A (100)-oriented surface of ZrNi₂Cu in I4/mmm (7.6 Å thick layer) was studied in BEEF-vdW, where its density of states N(E) averaged over approximately EF ± 0.2 eV equals 0.883 states/eV per atom.
Within optB88-vdW, a (010)-oriented surface of NbCuSn in Pnma (3.9 Å thick layer) is found to have a density of states N(E) averaged over approximately EF ± 0.2 eV of 0.674 states/eV per atom.
Within HSE06 hybrid DFT, a (101̄0)-oriented surface of MgYNi₂Si₂ in P3̄m1 (10.5 Å thick layer) is found to have a density of states N(E) averaged over approximately EF ± 0.2 eV of 0.491 states/eV per atom.
Within rVV10, ZrTiSe₄ in C2/m is found to have a density of states N(E) averaged over approximately EF ± 0.2 eV of 0.202 states/eV per atom.
Within r2SCAN+D3(BJ), PdZrWSe6 in Cm is found to have a density of states N(E) averaged over approximately EF ± 0.2 eV of 0.205 states/eV per atom.
Within DFT-LDA, Ru₄RhAl₅ in P4/mmm is found to have a density of states N(E) averaged over approximately EF ± 0.2 eV of 0.673 states/eV per atom.
Within HSE06 hybrid DFT, a (110)-oriented surface of Mn₄FePtNi₄ in P4mm (6.1 Å thick layer) is found to have a density of states N(E) averaged over approximately EF ± 0.2 eV of 0.224 states/eV per atom, a spin polarization P close to the Fermi level of -7.68 % and a highest spin moment of any atom of 4.146 Bohr magnetons.
A (100)-oriented surface of ZrAuCu in I4mm (3.4 Å thick layer) was studied in r2SCAN meta-GGA (remark: doubtful), where its density of states N(E) averaged over approximately EF ± 0.2 eV equals 0.403 states/eV per atom.